Computed values

With r2SCAN ΔSCF, we obtain for an added Si atom (bonded to 1 C at 1.99 Å, 2 Al at 2.72 to 2.73 Å and 1 Hf at 3.22 Å; in the electrode's outer plane) at Si on Ti's site (in the electrode's outer plane) in a stack of Ti3AlC(001)/m-HfO2(001)/Ti3AlC(001) MIM structure (remark: atoms' shifts narrowly missed their lab check; one small model of the interface; atoms move off their sites; the stack's own moments are left out; the oxide's binding energies are probably too high) a Si 2p BE (vs. E_F, calibrated to one measured line) of 99.88 eV.